DFT results

BEEF-vdW predicts that H4 Mg1 Rb2 (I4/mmm, no. 139) has an electron effective mass of 0.48 m_e.
rVV10 predicts that C2 Hg1 N2 Se2 (P21/c, no. 14) (-3% uniaxial strain along [010], other dimensions held) has an electron effective mass of 0.90 m_e.
TPSS predicts that Ag1 Hg1 S1 (Ima2, no. 46) has an electron effective mass of 0.42 m_e.
TASK gives Ga7P4As3 (R3m) an electron effective mass of 0.22 m_e.
BLYP gives Br3 Cd3 Sb1 (Pm, no. 6) an electron effective mass of 0.11 m_e.
HSE06+D3 predicts that C1 Cl1 N1 (Imm2, no. 44) has an electron effective mass of 0.79 m_e.
r2SCAN+rVV10 predicts that MoS3 (Pnma) (+1.2% biaxial strain in the (001) plane) has an electron effective mass of 1.27 m_e.
DFT (r2SCAN) gives Cl6 Ga1 Y1 (Fm-3m, no. 225) an electron effective mass of 0.46 m_e.
DFT (r2SCAN) gives Ag1 Au1 Br6 Li8 (Immm, no. 71) an electron effective mass of 0.21 m_e.
DFT (r2SCAN) gives Ba1 O5 Pb1 Zr1 (C2/c, no. 15) (-1% biaxial strain in the (100) plane) an electron effective mass of 0.40 m_e.
DFT (PBEsol) predicts that O4 Pt1 Sn1 (P2/m, no. 10) has an electron effective mass of 3.43 m_e.
r2SCAN+D3(BJ) predicts that C16H8Te3 (P212121) (remark: doubtful) has an electron effective mass of 4.21 m_e.
vdW-DF2 predicts that Pb3SnMgTe5 (R3m) has an electron effective mass of 0.15 m_e.
DFT (r2SCAN) predicts that ordered ZnSn0.75Si0.25P2 (C2, no. 5) (+1.2% biaxial strain in the (001) plane) has an electron effective mass of 0.29 m_e.
DFT (r2SCAN) gives Br1 La1 Ni1 O6 (P312, no. 149) (remark: not the ground state) an electron effective mass of 1.25 m_e.
hybrid DFT (HSE06) predicts that Ca3SnF2 (Cmcm) (remark: doubtful) has an electron effective mass of 0.50 m_e.
revTPSS gives PbGaBO4 (Pnma) an electron effective mass of 0.71 m_e.
r2SCAN+D3(BJ) predicts that C14H14N4O4 (P-1, no. 2) (remark: doubtful) has an electron effective mass of 3.67 m_e.
DFT (r2SCAN) predicts that Br4 Si1 (I-43m, no. 217) (at 1 GPa) has an electron effective mass of 1.06 m_e.
DFT (PBEsol) predicts that O2 Te1 Y2 (I4/mmm, no. 139) (-1% biaxial strain in the (110) plane) (remark: doubtful) has an electron effective mass of 2.09 m_e.
DFT (r2SCAN) gives Al1 N4 Sb1 Si1 (R3, no. 146) an electron effective mass of 0.39 m_e.
r2SCAN+rVV10 predicts that C26H26S2 (P-1, no. 2) (at 1 GPa) (remark: doubtful) has an electron effective mass of 2.91 m_e.
HSE06+D3(BJ) predicts that C8H18N2O4 (C2/m, no. 12) has an electron effective mass of 2.82 m_e.
MS1 gives ordered AlP0.5Sb0.5 (I-42d, no. 122) (-2.4% uniaxial strain along [100]) an electron effective mass of 0.34 m_e.